monoclinic ZnI2O6 (No. 4) (under biaxial strain of -0.75% in the (001) plane) was studied in r2SCAN, where its calculated direct band gap equals 3.690 eV.
Within PBEsol, monoclinic ordered AlP0.75Sb0.25 (No. 8) is found to have a lowest ω_opt(Γ) (< 0 if imaginary) of 64.45 1/cm.
tetragonal AlGa2P3 (No. 119) (under biaxial strain of -0.75% in the (001) plane) was studied in r2SCAN+D4, where its calculated direct band gap equals 2.120 eV.
Within PBE, tetragonal ZnIr2B2 (No. 139) (under biaxial strain of -3.6% in the (001) plane) (remark: without LO-TO splitting) is found to have a highest Γ-point phonon frequency of 744 1/cm.
rhombohedral AlCuAsCl (No. 160) (under biaxial strain of -1.2% in the (0001) plane) was studied in PBEsol+U, where its average volume per atom equals 21 Å^3/atom.
Cu2GaAlO4 (P-3m1) was studied in PBEsol, where its average volume per atom equals 11 Å^3/atom.
Within PET-OMAD-S (machine-learned potential), hexagonal AlTi6SiC4 (No. 187) (-2% strain applied along the [11-20] axis) is found to have an average volume per atom of 12 Å^3/atom.
Li2Cr3TeO8 (R-3m) was studied in PET-OMat-S (machine-learned potential), where its average volume per atom equals 11 Å^3/atom.